When a water impurity in amorphous InGaZnO₄ (one extra H2O, in molecular form or as two OH groups) (at a site beside a void where it rests at charge 0 as two hydroxyls, with O bonded to Zn at 1.92 Å, In at 2.11 Å, Zn at 2.24 Å, and O bonded to Ga at 1.96 Å, Zn at 2.17 Å, Ga at 2.20 Å, Fermi level at the conduction band minimum, against water vapour) is calculated with r2SCAN (remark: a learned potential made the glass; not checked against measurements, and a related check on crystals missed; without dispersion; one site in one model), the defect formation energy, q = 0 is -1.18 eV. When the W_Cu defect in Cu (Fm-3m, cubic) (108-site supercell) is calculated with r2SCAN (remark: the lone B has another site of nearly the same energy), the W Bader charge is 0.55 e, the closest W-Cu contact is 2.57 Å, the offset Δr(W) from the lattice site is 0.00 Å, the coordination number of W is 12, the Ω_rel is 5.9 Å³ and the one-third of the trace of the elastic dipole tensor is 6.0 eV. We ran optB88-vdW//rev-vdW-DF2 on the reaction H2O* + O* → 2 OH* on Si-terminated C54-TiSi2(111) (remark: the same calculation in rev-vdW-DF2 missed its lab check) and found that its activation energy relative to the separately adsorbed reactants is 0.05 eV. We ran LAK + defect scattering theory on the La_Ta defect in Ta (Im-3m, cubic) and found that its specific residual resistivity (dilute limit) is 4.55 μΩ cm per at.%. We ran HSE06 ΔSCF on r2SCAN geometries on an O atom (neighbours Ga at 1.82 Å (which has 4 O), Zn at 1.87 Å (4 O), Ga at 1.88 Å (3 O); 3.06 Å from the defect) at an O vacancy (charge 0; the missing O was bonded to 3 Ga; nearest metals Ga at 1.4 Å, Ga at 1.7 Å, Ga at 1.9 Å, Zn at 3.5 Å and Zn at 3.5 Å) in amorphous mixed oxide of indium, gallium and zinc in the atomic proportions 1:3:2 (remark: not checked against measurements; a learned potential made the glass) and found that its ΔBE(O 1s) relative to the O mean in the defect-free film is -0.22 eV. When an O atom (bonded to 3 In; 3.83 Å from the defect) at interstitial H (charge -1; as a hydroxyl; nearest metals Ga at 2.4 Å, In at 2.8 Å, In at 3.0 Å, In at 3.1 Å and In at 3.1 Å) in amorphous mixed oxide of indium, gallium and zinc in the atomic proportions 10:1:1 is calculated with LAK on r2SCAN geometries (remark: such values missed their lab check; a learned potential made the glass; metals trap two of the electrons, and in HSE06 such forms are almost never as stable as charge +1; includes a lasting rearrangement of the glass), the oxygen-17 quadrupolar coupling C_Q is 4.95 MHz. We ran r2SCAN ΔSCF on an O atom (bonded to 2 Ti at 1.94 to 2.00 Å and 2 Hf at 2.54 to 2.56 Å; 1.9 Å into the amorphous HfO2 from the electrode's outer plane) in a stack of TiN(001)/a-HfO₂/TiN(001) MIM structure with 5.2 added oxygen atoms per nm² (remark: atoms' shifts narrowly missed their lab check; one small model of the interface; the stack has a lower, rebuilt form; the shift's zero is unsure by a few tenths of an eV) and found that its O 1s XPS chemical shift referenced to the average binding energy of amorphous HfO₂ sites 3 to 5.5 Å from the metal is -0.64 eV. When the surface reaction NO(ads) → N(ads) + O(ads) on Al/Sc-terminated Al₃Sc(111) is calculated with rev-vdW-DF2 (remark: not checked against measurements), the reaction energy with each species adsorbed separately is -3.55 eV. We ran ωB97M-V//ωB97X-D3(BJ) on the product complex of the gas-phase ligand exchange Al(CH3)2Cl + Si2H6 → AlH(CH3)2 + SiH3SiH2Cl (singlet) (remark: not checked against measurements) and found that its ΔH_298 with respect to the isolated reactants is 48.5 kJ mol⁻¹. We ran transition-state theory on ωB97M(2)//PBE0-D3(BJ) on the gas-phase reaction Nb(OEt)5 → Nb(OH)(OEt)4 + C2H4 (remark: not checked against measurements) and found that its log10 of the high-pressure-limit unimolecular rate constant k∞ in s⁻¹ at 200 °C is -14.6, its log10 of the high-pressure-limit unimolecular rate constant k∞ in s⁻¹ at 300 °C is -9.6 and its log10 of the high-pressure-limit unimolecular rate constant k∞ in s⁻¹ at 400 °C is -6.0. We ran optB88-vdW//r2SCAN+rVV10 on the reaction C5H13O2Si* + H* → C3H8 + C2H6O2Si* at a full inhibitor layer of trimethoxy(propyl)silane (bound by Si(nPr)(OMe)3 + H* → SiC5H13O2* + CH4O; 2.3 per nm²) on m-ZrO₂(-111) hydroxylated with 4.5 bridging OH nm⁻² (1.33 nm² cell) (remark: r2SCAN+rVV10 missed its lab check on layers' densities and losses; other bonds change too) and found that its reaction energy after desorption of the gaseous product is 0.73 eV. We ran r2SCAN+rVV10 on one H2 molecule in amorphous SiN:H containing 20 at.% hydrogen (modeled as Si₄₄N₆₂H₂₆) (at one cell's lowest site, centred 2.26 Å from the nearest atom of the undisturbed glass, closest contact H to H 2.25 Å, at rest) (remark: the glass is a bond-switching model) and found that its highest harmonic eigenfrequency of the guest with the glass immobilised is 4310 1/cm, its guest harm. vib. freq. (2nd highest, glass fixed) is 410 1/cm, its 3rd highest harmonic eigenfrequency of the guest with the glass immobilised is 240 1/cm, its ω_harm of the guest (4th highest mode, fixed host) is 200 1/cm and its ω_harm of the guest (5th highest mode, fixed host) is 120 1/cm. We ran harmonic transition-state theory on r2SCAN+rVV10//rev-vdW-DF2 on the surface reaction SiFI₃* → SiI₃* + F* on the Si-terminated MnP-type RhSi(011) surface (axes b < a < c) (remark: the same calculation in rev-vdW-DF2 missed its lab check on barriers; the path may rise further; only an estimate, as no saddle converged; a reactant or product has no intact minimum; further bonds break past the saddle) and found that its log10 of the forward rate constant in s⁻¹ at 200 °C is 8.2, its log10 of the forward rate constant in s⁻¹ at 300 °C is 8.9, its log10 of the forward rate constant in s⁻¹ at 400 °C is 9.5 and its log10 γ at 300 °C, γ = reaction probability per gas-surface collision is -0.7. When perovskite SrTiO3 with 1 Ba for Sr in 4 formula units ((001) film clamped to the lattice of SrRuO3, space group Pm, pseudocubic axes a ≤ b, single domain at 0 K and fixed strain) is calculated with r2SCAN+rVV10 with PBEsol's Born charges and ε∞ (remark: this method missed its lab check; for one orientation of the dopants; the cell is polar, so this may be a frozen ferroelectric's response; omits the quantum motion that keeps real SrTiO3 non-polar), the average total (electronic + ionic) dielectric constant is 790, the static ε_r perpendicular to the film surface is 95.8, the static dielectric constant along a is 1140, the static permittivity ε_b is 1140 and the static dielectric constant along c is 95.7. We ran PBEsol on wurtzite GaN with Ca on 12.5% of the cation sites and Sn on 12.5% of the cation sites (stress-free, one quasi-random Ga36Ca6Sn6N48 cell) (remark: not checked against measurements; the gap is narrow, which makes responses unsure) and found that its ε_11^S (static, ⊥ c) is 11.58 and its static dielectric constant along c at fixed strain is 12.95. When the gas-phase reaction Si(NMe2)4 + NH3 → Si(NH2)(NMe2)3 + HNMe2 is calculated with ωB97M-V//PBE0-D3(BJ) (remark: not checked against measurements), the ΔrH(298 K) is 8.6 kJ mol⁻¹, the Δ_rG (298 K, 1 bar) is -5 kJ mol⁻¹, the Δ_rG (500 K, 1 bar) is -15 kJ mol⁻¹ and the Δ_rG (700 K, 1 bar) is -24 kJ mol⁻¹.